| formula | space group | system | theory | remark | mean electron mass [m_e] |
|---|---|---|---|---|---|
| trigonal Y3Sc2GaN6 | P3m1 | (11-20) biaxial strain, ε = +0.8% | DFT-PBEsol | doubtful: the gap is so narrow that the bands may be inverted | 0.23 |
| monoclinic YLuTa2O8 | C2 | (001) biaxial strain, ε = +2.4% | DFT-r2SCAN | - | 1.66 |
| trigonal CsTlSnF6 | P3m1 | - | DFT-PBE | doubtful | 1.53 |
| monoclinic BaSn3O4 | Cm | pressurized to 2 GPa | r2SCAN+rVV10 | - | 0.58 |